r²SCAN run on MoPt8 (I4/mmm) finished: mass density = 20.04 g/cm³, ΔE vs. competing phases = -17 meV per atom, crystal binding energy relative to isolated atoms = 5.87 eV atom⁻¹, total density of states (TDOS) at EF = 0.99 per eV per atom
r²SCAN+U run on MnAs2O6 (P63/mcm) finished: mass density = 5.24 g/cm³, ΔE vs. competing phases = 11 meV per atom
r²SCAN run on Mo16Ru19Ir18Zn27 (Amm2) finished: mass density = 12.78 g/cm³, ΔE vs. competing phases = 41 meV per atom
r²SCAN run on Hf6Cd4Tl2N3 (C2/m) finished: mass density = 12.21 g/cm³, ΔE vs. competing phases = 42 meV per atom, crystal binding energy relative to isolated atoms = 4.86 eV atom⁻¹, total density of states (TDOS) at EF = 0.38 per eV per atom